With r2SCAN, we obtain for C$_{10}$H$_{10}$Fe (space group #14) (at 2 GPa) a calculated band gap of 3.09 eV. With MACE-MPA-0 (machine-learned potential), we obtain for TlYbO$_2$ (space group #166) (remark: doubtful: it relaxed to a cell whose proportions differ from the given one's by over 8%) an elastic constant C44 of 25.35 GPa, a Poisson's ratio (Hill average) of 0.355, a longitudinal speed of sound in a polycrystal of 3.511 km/s, a transverse speed of sound in a polycrystal of 1.662 km/s and an elastic Debye temperature of 226.3 K. With SG4, we obtain for K2BaSiSe4 (space group I-42m) a lowest optical phonon at the zone centre (negative if imaginary) of -35.13 cm⁻¹, a mean electronic relative permittivity of 4.467, a long-wavelength refractive index (mean over directions) of 2.114 and a birefringence (extraordinary less ordinary index) of 0.117. With mBEEF, we obtain for CdHgS2 (space group R3m) (+0.75% biaxial strain in the (10-10) plane) an energy relative to the unstrained cell of 0.505 meV/atom and a mean in-plane stress, positive in tension of 0.608 GPa. With LDA, we obtain for Pd$_2$CrTe$_4$ (space group #12) (90° spin-spiral state) a largest spin moment on one atom of 2.201 μB and an energy relative to the parallel start of 17.01 meV per Cr atom. Calculations on Mn$_2$FeAl$_5$ (space group #38) with AM05 (remark: doubtful: it includes the strain energy of another functional's geometry) yield a formation energy of -0.21 eV per atom. Calculations on In$_5$As$_2$Sb$_3$ (space group #160) with r2SCAN+D3(BJ) yield a density of states within about 0.2 eV of the Fermi level of 0.033 states/eV per atom. Calculations on carbon diselenide (space group #136) with r2SCAN+rVV10 (remark: doubtful) yield a hole mass (harmonic mean over directions) of 1.026 m_e. With PBEsol, we obtain for TiFe$_2$Cd (space group #123) (remark: doubtful; without LO-TO splitting) a highest zone-center phonon frequency of 280 cm⁻¹. Calculations on SrCu$_2$GeSe$_4$ (space group #154) with WC yield a mean electron effective mass of 0.07 electron masses. With PBEsol+DMFT, we obtain for Hf$_2$FeIr$_3$ (space group #65) (-0.75% uniaxial deformation along [001]) a calculated band gap of 0.00 eV. Calculations on stannite Cu2CdGeSe4 (space group I-42m) with rSCAN (remark: doubtful: it includes the strain energy of another functional's geometry) yield a formation energy of -0.42 eV per atom. With r2SCAN, we obtain for Cu$_2$ZnSnS$_3$Se (space group #9) a density of states within about 0.4 eV of the Fermi level of 0.283 states/eV per atom. With PBEsol, we obtain for Gd$_3$O (space group #182) a transverse speed of sound in a polycrystal of 1.956 km/s and an elastic Debye temperature of 227.8 K. Calculations on Sr$_2$ZrBiO$_6$ (space group #14) with MACE-MPA-0 (machine-learned potential) yield a volume of 15.2 Å³ per atom. With PET-MAD-S 1.6+D3(BJ) (machine-learned potential), we obtain for Zr2TiS3Se3 (space group R3) (+1% uniaxial strain along [11-20]) a volume of 22.9 Å³ per atom.